Simulation summary

Q: What does r2SCAN+rVV10 give for the etch step *OH + *OH → *O + H2O(g) (H2O forming from OH and a neighbouring OH; once the site has reacted with 2 HCl) on clean α-Al2O3(1-102) surface (1.22 nm² surface cell)?
A: The O-H distance at the transition state (a bond that the reaction forms) is 1.13 Å, the scissile O–H bond length in the transition structure is 1.38 Å, the O-Al distance at the transition state (a bond that the reaction breaks, shortest of 3) is 1.86 Å, the O-Al distance at the transition state (a bond that the reaction breaks, longest of 3) is 2.92 Å and the lower bound on the magnitude of the TS imaginary frequency is 650 1/cm.